DFT results

ZrBe13 [Fm-3c, #226]
functional: DFT-r2SCAN
states at the Fermi level: 0.19 per eV per atom

CaMgGa4 [P-6m2, #187]
functional: DFT-r2SCAN
states at the Fermi level: 0.20 per eV per atom

La3PtAu2 [Immm, #71]
functional: DFT-r2SCAN
states at the Fermi level: 0.61 per eV per atom

Bi2CuZrS5 [Cmc2_1, #36]
functional: r2SCAN+rVV10
states at the Fermi level: 0.23 per eV per atom

MgPt2Au8 [C2/m]
functional: DFT-r2SCAN
states at the Fermi level: 0.34 per eV per atom

La5SnTe4 [I4/m, #87]
functional: r2SCAN+rVV10
states at the Fermi level: 0.54 per eV per atom

Y4CuAg2Zn [R-3m]
functional: DFT-r2SCAN
states at the Fermi level: 0.58 per eV per atom

MgV2Pd9 [P4/mmm, #123]
functional: DFT-r2SCAN
states at the Fermi level: 0.80 per eV per atom